{"formula": "Ge(001) surface with a 2×1 surface unit cell and H termination", "case": "reaction SiH2Cl2(g) + H* → SiH2Cl* + HCl(g) (exchange with a surface group; the molecule's Si atom gives one of its own H atoms to the leaving group, and takes the surface's) at a surface Sn atom next to Ge, lateral cell area of 2.56 nm²", "xc": "transition-state theory on rev-vdW-DF2//r2SCAN+rVV10", "remark": "not checked against measurements", "log10 of the gas-surface reaction rate in s⁻¹ per free site at a reactant gas pressure of 1 Torr and 300 °C": -7.9, "log10 of the gas-surface reaction rate in s⁻¹ per free site at a reactant gas pressure of 1 Torr and 400 °C": -6.3, "log10 of the gas-surface reaction rate in s⁻¹ per free site at a reactant gas pressure of 1 Torr and 500 °C": -5.1, "log10 of the rate constant in s⁻¹ from the adsorbed state at 300 °C": 1.3, "log10 of the rate constant in s⁻¹ from the adsorbed state at 400 °C": 3.1, "log10 of the rate constant in s⁻¹ from the adsorbed state at 500 °C": 4.4}
{"formula": "crystalline SiO2 in the α-cristobalite form, (101) face, with 4.9 F atoms/nm²", "case": "etch step (*O)2SiF2 + Cl(g) → (*O)SiClF2 + *O• (Cl• breaking the Si-O back bond, from the Si side; once the site has reacted with 1 HF), A = 1.63 nm² per surface cell", "xc": "transition-state theory on HSE06-D3(BJ)//r2SCAN+rVV10 with a CCSD(T) cluster correction", "remark": "this method missed its lab check on barriers; semilocal DFT tends to lower or remove radicals' barriers; without the halogen atom's spin-orbit coupling", "log10 of the rate of passing over the activation barrier in s⁻¹ per available site, gas reactant at 1 Torr, 25 °C": -28.1, "log10 of the rate of passing over the activation barrier in s⁻¹ per available site, gas reactant at 1 Torr, 250 °C": -14.1, "log10 of the rate of passing over the activation barrier in s⁻¹ per available site, gas reactant at 1 Torr, 600 °C": -6.6}
{"formula": "2×1-reconstructed Si(100) surface with each dimer atom capped by a single hydrogen atom", "case": "reaction Si-H* + AlMe3 → Si-Me* + AlHMe2 (ligand's swap with surface hydrogen), lateral cell size 1.18 nm²", "xc": "transition-state theory on rev-vdW-DF2//r2SCAN+rVV10", "remark": "not checked against measurements", "log10 of the pseudo-first-order rate constant (s⁻¹) for reaction of a free site with the gas at 1 Torr and 100 °C": -6.6, "log10 of the pseudo-first-order rate constant (s⁻¹) for reaction of a free site with the gas at 1 Torr and 200 °C": -5.2, "log10 of the pseudo-first-order rate constant (s⁻¹) for reaction of a free site with the gas at 1 Torr and 300 °C": -4.4, "log10 of the pseudo-first-order rate constant (s⁻¹) for reaction of a free site with the gas at 1 Torr and 400 °C": -3.7, "log10 of the rate constant (s⁻¹) for reaction from the adsorbed state at 100 °C": -0.5, "log10 of the rate constant (s⁻¹) for reaction from the adsorbed state at 200 °C": 2.1}
{"formula": "otherwise clean GaN(10-10)", "case": "reaction N2H4(g) + H* → N2H3* + H2(g) (exchange with a surface group; the molecule's H atom bonds to the surface group's H atom, and the rest of the molecule stays on the surface) at a surface Ga atom, 1.32 nm² cell", "xc": "transition-state theory on r2SCAN+rVV10", "remark": "not checked against measurements", "log10 of the gas-surface reaction rate in s⁻¹ per free site at a reactant gas pressure of 1 Torr and 700 °C": 2.3, "log10 of the gas-surface reaction rate in s⁻¹ per free site at a reactant gas pressure of 1 Torr and 900 °C": 2.2, "log10 of the gas-surface reaction rate in s⁻¹ per free site at a reactant gas pressure of 1 Torr and 1100 °C": 2.1, "log10 of the rate constant in s⁻¹ from the adsorbed state at 700 °C": 3.7, "log10 of the rate constant in s⁻¹ from the adsorbed state at 900 °C": 5.3, "log10 of the rate constant in s⁻¹ from the adsorbed state at 1100 °C": 6.5}
{"formula": "H-covered Ge(100)-(2×1) at 1 ML (one H per dimer atom)", "case": "reaction Ge-H* + WF6 → Ge-F* + WHF5 (ligand's swap with surface hydrogen), lateral cell area of 1.28 nm²", "xc": "transition-state theory on r2SCAN+rVV10", "remark": "not checked against measurements; a higher saddle may lie on the way; the products lie above the transition state", "log10 of the gas-surface reaction rate in s⁻¹ per free site at a reactant gas pressure of 1 Torr and 100 °C": -8.2, "log10 of the gas-surface reaction rate in s⁻¹ per free site at a reactant gas pressure of 1 Torr and 200 °C": -6.2, "log10 of the gas-surface reaction rate in s⁻¹ per free site at a reactant gas pressure of 1 Torr and 300 °C": -4.9, "log10 of the gas-surface reaction rate in s⁻¹ per free site at a reactant gas pressure of 1 Torr and 400 °C": -3.9, "log10 of the rate constant in s⁻¹ from the adsorbed state at 100 °C": -1.8, "log10 of the rate constant in s⁻¹ from the adsorbed state at 200 °C": 1.0}
{"formula": "β-Si3N4(10-10) with 4.5 NH2 and 4.5 NH per nm²", "case": "etch step (*N)Si(OH)3 + H2O(g) → *NH + Si(OH)4(g) (H2O breaking the last Si-N back bond; once the site has reacted with 2 H2O; the site also has a dative bond to *NH2), 1.32 nm² cell", "xc": "transition-state theory on RPBE//r2SCAN+rVV10", "remark": "r2SCAN+rVV10 missed its lab check on barriers; a barrierless path may exist; a higher saddle may lie on the way; a lower path may exist", "log₁₀[r(1 Torr, 25 °C)/s⁻¹] for reaction from the gas phase (r per free site)": -13.0, "log₁₀[r(1 Torr, 250 °C)/s⁻¹] for reaction from the gas phase (r per free site)": -6.5, "log₁₀[r(1 Torr, 600 °C)/s⁻¹] for reaction from the gas phase (r per free site)": -3.0, "log10 of the rate constant in s⁻¹ for reaction from the adsorbed state at 25 °C": -6.8, "log10 of the rate constant in s⁻¹ for reaction from the adsorbed state at 250 °C": 1.3}
{"formula": "(0001) surface of fluorinated α-Al2O3, 10.2 F atoms/nm²", "case": "ligand transfer F* + SiHCl(CH3)2 → H* + SiFCl(CH3)2, which hands H to a top Al atom (originally bonded to 2 O and 2 F), A = 1.37 nm² per surface cell", "xc": "transition-state theory on HSE06-D3(BJ)//r2SCAN+rVV10", "remark": "r2SCAN+rVV10 missed its lab check on barriers; the starting site has a lower form", "log10 of the rate of passing over the activation barrier in s⁻¹ per available site, gas reactant at 1 Torr, 150 °C": -2.9, "log10 of the rate of passing over the activation barrier in s⁻¹ per available site, gas reactant at 1 Torr, 250 °C": -2.3, "log10 of the rate of passing over the activation barrier in s⁻¹ per available site, gas reactant at 1 Torr, 350 °C": -1.9, "log10 of the rate constant (s⁻¹) from the adsorbed state at 150 °C": 3.0, "log10 of the rate constant (s⁻¹) from the adsorbed state at 250 °C": 4.6, "log10 of the rate constant (s⁻¹) from the adsorbed state at 350 °C": 5.7}
{"formula": "H/In0.5Ga0.5P(001)-(2×2)", "case": "reaction Zn(C2H5)2(g) + H* → ZnC2H5* + C2H6(g) (exchange with a surface group; the molecule's C atom bonds to the surface group's H atom, and the rest of the molecule stays on the surface) at a surface P atom, 1 H/dimer, cell area 1.28 nm²", "xc": "transition-state theory on rev-vdW-DF2//r2SCAN+rVV10", "remark": "not checked against measurements; one random arrangement of the alloy", "log10 of the pseudo-first-order rate constant (s⁻¹) for reaction of a free site with the gas at 1 Torr and 400 °C": 0.3, "log10 of the pseudo-first-order rate constant (s⁻¹) for reaction of a free site with the gas at 1 Torr and 550 °C": 0.6, "log10 of the pseudo-first-order rate constant (s⁻¹) for reaction of a free site with the gas at 1 Torr and 700 °C": 0.8, "log10 of the rate constant (s⁻¹) for reaction from the adsorbed state at 400 °C": 7.5, "log10 of the rate constant (s⁻¹) for reaction from the adsorbed state at 550 °C": 8.4, "log10 of the rate constant (s⁻¹) for reaction from the adsorbed state at 700 °C": 9.1}
{"formula": "(2×1)-reconstructed diamond(100), dimer atoms each terminated by one H", "case": "etch step (*C)2(*CH)CH + HCl(g) → (*C)2(*CH)CCl + H2(g) (HCl replacing H), 1.01 nm² slab model", "xc": "transition-state theory on HSE06-D3(BJ)//r2SCAN+rVV10 with a CCSD(T) cluster correction", "remark": "r2SCAN+rVV10 missed its lab check on barriers", "log₁₀[r(1 Torr, 25 °C)/s⁻¹] for reaction from the gas phase (r per free site)": -56.6, "log₁₀[r(1 Torr, 250 °C)/s⁻¹] for reaction from the gas phase (r per free site)": -30.4, "log₁₀[r(1 Torr, 600 °C)/s⁻¹] for reaction from the gas phase (r per free site)": -16.2, "log10 of the rate constant in s⁻¹ for reaction from the adsorbed state at 25 °C": -50.5}
{"formula": "otherwise adsorbate-free InAs(110) surface", "case": "reaction AsH3(g) + CH3* → AsH2* + CH4(g) (exchange with a surface group; the molecule's H atom bonds to the surface group's C atom, and the rest of the molecule stays on the surface) at a surface In atom, H on an adjacent As, 1.57 nm² surface cell", "xc": "transition-state theory on rev-vdW-DF2//r2SCAN+rVV10", "remark": "not checked against measurements", "log10 of the gas-surface reaction rate in s⁻¹ per free site at a reactant gas pressure of 1 Torr and 400 °C": -1.4, "log10 of the gas-surface reaction rate in s⁻¹ per free site at a reactant gas pressure of 1 Torr and 550 °C": -0.8, "log10 of the gas-surface reaction rate in s⁻¹ per free site at a reactant gas pressure of 1 Torr and 700 °C": -0.3, "log10 of the rate constant in s⁻¹ from the adsorbed state at 400 °C": 5.2, "log10 of the rate constant in s⁻¹ from the adsorbed state at 550 °C": 6.3, "log10 of the rate constant in s⁻¹ from the adsorbed state at 700 °C": 7.1}
{"formula": "2D MoS2 monolayer with one top S in 16 removed", "case": "etch step CH3F(g) → CH3 (near the surface, with no covalent bond to it) + F (on 2 Mo) (CH3F breaking its C-F bond), 1.40 nm² slab model", "xc": "transition-state theory on rev-vdW-DF2//r2SCAN+rVV10", "remark": "not checked against measurements; its electronic state is in doubt", "log₁₀[r(1 Torr, 25 °C)/s⁻¹] for reaction from the gas phase (r per free site)": -8.2, "log₁₀[r(1 Torr, 250 °C)/s⁻¹] for reaction from the gas phase (r per free site)": -3.3, "log₁₀[r(1 Torr, 600 °C)/s⁻¹] for reaction from the gas phase (r per free site)": -0.4, "log10 of the rate constant in s⁻¹ for reaction from the adsorbed state at 25 °C": -2.4, "log10 of the rate constant in s⁻¹ for reaction from the adsorbed state at 250 °C": 3.6}